{"compound": "C₅H₆N₂O₅", "space_group": "P1̄", "system": "at a pressure of 2 GPa", "method": "rVV10", "hole eff. mass (directional harmonic avg.) [m0]": 2.002}
{"compound": "CdZn₃Se₂Te₂", "space_group": "Pmm2", "method": "optB88-vdW", "hole eff. mass (directional harmonic avg.) [m0]": 0.160}
{"compound": "radium oxide", "space_group": "P6₃/mmc", "method": "r2SCAN", "remark": "doubtful", "hole eff. mass (directional harmonic avg.) [m0]": 1.107}
{"compound": "chalcopyrite magnesium germanium phosphide", "system": "+3% equibiaxial strain in (001)", "method": "r2SCAN", "hole eff. mass (directional harmonic avg.) [m0]": 0.293, "median energy of optical transitions [eV]": 4.601, "E_strain [meV per atom]": 9.632, "average in-plane stress (σxx + σyy)/2 (tensile > 0) [GPa]": 2.308}
{"compound": "HfZrTi₂O₈", "space_group": "Cm", "system": "-2.4% equibiaxial strain in (001)", "method": "PBEsol", "hole eff. mass (directional harmonic avg.) [m0]": 1.782, "E_strain [meV per atom]": 9.554, "average in-plane stress (σxx + σyy)/2 (tensile > 0) [GPa]": -4.123}
{"compound": "C₂H₈N₄O₃", "space_group": "P2₁/c", "method": "vdW-DF-C09", "remark": "doubtful", "hole eff. mass (directional harmonic avg.) [m0]": 4.978}
{"compound": "PNO₂F₆", "space_group": "C2/m", "system": "-2% equibiaxial strain in (001)", "method": "rev-vdW-DF2", "remark": "doubtful", "hole eff. mass (directional harmonic avg.) [m0]": 8.817}
{"compound": "In3Al3P2As4", "space_group": "P3m1", "system": "-0.75% biaxial strain in the (0001) plane", "method": "PBEsol+D3(BJ)", "hole eff. mass (directional harmonic avg.) [m0]": 0.171}
{"compound": "Pb₇STe₆", "space_group": "C2/m", "system": "+1% equibiaxial strain in (001)", "method": "PBEsol", "remark": "doubtful", "hole eff. mass (directional harmonic avg.) [m0]": 0.108}
{"compound": "BaTiV₂O₈", "space_group": "P3̄m1", "method": "WC", "remark": "doubtful", "hole eff. mass (directional harmonic avg.) [m0]": 2.109}
{"compound": "C12H28NiP2Se4", "space_group": "P21/c", "system": "at 6 GPa", "method": "LDA", "remark": "doubtful", "hole eff. mass (directional harmonic avg.) [m0]": 6.685}
{"compound": "PbCd₄S₅", "space_group": "Imm2", "method": "r2SCAN", "hole eff. mass (directional harmonic avg.) [m0]": 2.561}
{"compound": "Mg₂Zn₃Se₅", "space_group": "Imm2", "method": "r2SCAN", "hole eff. mass (directional harmonic avg.) [m0]": 0.389}
{"compound": "Ag₃AuHg₂O₈", "space_group": "P1̄", "system": "[100] axis strained uniaxially by -1%", "method": "PBEsol", "hole eff. mass (directional harmonic avg.) [m0]": 2.551, "E_strain [meV per atom]": 0.432, "uniaxial tensile stress (negative in compression) [GPa]": -0.927}
{"compound": "Cs₂GeCl₂At₂", "space_group": "I4/mmm", "system": "fixed Cs₂SnCl₂At₂ cell", "method": "SCAN", "hole eff. mass (directional harmonic avg.) [m0]": 1.037}
{"compound": "Ge₂Si₃", "space_group": "Imma", "system": "+1% equibiaxial strain in (010)", "method": "r2SCAN", "hole eff. mass (directional harmonic avg.) [m0]": 0.165, "E_strain [meV per atom]": 2.529, "average in-plane stress (σxx + σyy)/2 (tensile > 0) [GPa]": 1.990}
{"compound": "TiGe₂O₆", "space_group": "P3̄1m", "system": "fixed ZrGe₂O₆ cell", "method": "PBEsol", "remark": "doubtful", "hole eff. mass (directional harmonic avg.) [m0]": 1.409}
{"compound": "CBr₂Te₄", "space_group": "Pna2₁", "method": "rVV10", "hole eff. mass (directional harmonic avg.) [m0]": 0.871}
{"compound": "ilmenite-type magnesium metagermanate", "system": "[0001] axis strained uniaxially by +0.5%", "method": "r2SCAN+rVV10", "hole eff. mass (directional harmonic avg.) [m0]": 1.847}
{"compound": "LiLa₂AuO₂S₂", "space_group": "P4̄m2", "method": "r2SCAN", "hole eff. mass (directional harmonic avg.) [m0]": 0.679}
{"compound": "LaSiO", "space_group": "R3̄m", "method": "PBEsol", "hole eff. mass (directional harmonic avg.) [m0]": 1.401, "median energy of optical transitions [eV]": 2.986}
{"compound": "Hf2RuPdP2", "space_group": "Ama2", "method": "r2SCAN-L", "hole eff. mass (directional harmonic avg.) [m0]": 0.424}
{"compound": "Tl4O5Te", "space_group": "I4/m", "method": "r2SCAN", "hole eff. mass (directional harmonic avg.) [m0]": 0.868}
{"compound": "PbSrTi₂O₆", "space_group": "P4/mmm", "system": "at a pressure of 6 GPa", "method": "optB88-vdW", "remark": "doubtful", "hole eff. mass (directional harmonic avg.) [m0]": 1.450}
{"compound": "C₆H₄N₂O", "space_group": "P2₁/c", "system": "at a pressure of 2 GPa", "method": "HSE06+D3", "remark": "doubtful", "hole eff. mass (directional harmonic avg.) [m0]": 3.324}
{"compound": "As₂SO₂", "space_group": "C2", "system": "+4.5% equibiaxial strain in (001)", "method": "r2SCAN+D3(BJ)", "hole eff. mass (directional harmonic avg.) [m0]": 1.065, "E_strain [meV per atom]": 17.12, "average in-plane stress (σxx + σyy)/2 (tensile > 0) [GPa]": 3.059}
{"compound": "ytterbium oxysulfide", "space_group": "P3̄m1", "system": "at a pressure of 3 GPa", "method": "PBEsol", "remark": "4f levels left out", "hole eff. mass (directional harmonic avg.) [m0]": 0.865}
{"compound": "sodium peroxide", "space_group": "Cmce", "method": "PBEsol", "hole eff. mass (directional harmonic avg.) [m0]": 2.859, "Hill shear modulus [GPa]": 25.83, "isotropic Young's modulus in the Voigt–Reuss–Hill (VRH) scheme [GPa]": 65.79, "Poisson's ratio νH in the Hill approximation": 0.274, "speed of sound (longitudinal, polycrystalline) [km/s]": 5.757}
{"compound": "Mg₄ZnSeTe₄", "space_group": "Cm", "method": "HSE06", "remark": "doubtful", "hole eff. mass (directional harmonic avg.) [m0]": 0.437}
{"compound": "BaSrCa₂Bi₂O", "space_group": "I4mm", "system": "fixed BaSrCa₂Sb₂O cell", "method": "r2SCAN", "hole eff. mass (directional harmonic avg.) [m0]": 0.221}
{"compound": "strontium orthostannate", "space_group": "P4₂/ncm", "system": "+3.6% equibiaxial strain in (001)", "method": "MS2", "hole eff. mass (directional harmonic avg.) [m0]": 7.667}
{"compound": "PZO", "space_group": "Pbam", "method": "r2SCAN", "remark": "doubtful", "hole eff. mass (directional harmonic avg.) [m0]": 0.721}